Formula; Symmetry; System; Theory; Remark; Heat of formation [eV/atom]; lab value
Ga6N5P; Cm; -; MACE-MPA-0 (machine-learned potential); -; 0.12; -
Co2CrO6Pd3; C2/m; -; r²SCAN; doubtful: it includes the strain energy of another functional's geometry; -1.29; -
B1 lithium chloride; -; -; revTPSS; doubtful: it includes the strain energy of another functional's geometry; -1.88; formation enthalpy = -408.6 kJ/mol, or -2.117 eV/atom (298 K)
TaPbS2; P63/mmc; -; PET-OMAD-S (machine-learned potential); -; -0.95; -
Al3BN4; -; sheet; revPBE; -; -0.76; -
W4CrMoN6; P1; -; PET-OMat-S (machine-learned potential); -; -0.33; -
TiMoRe2; Fm-3m; -; r2SCAN+SOC; doubtful: it includes the strain energy of another functional's geometry; -0.32; -
wurtzite aluminum nitride; P63mc; -; GGA-PBEsol; doubtful: it includes the strain energy of another functional's geometry; -1.45; formation enthalpy = -318 kJ/mol (298.15 K)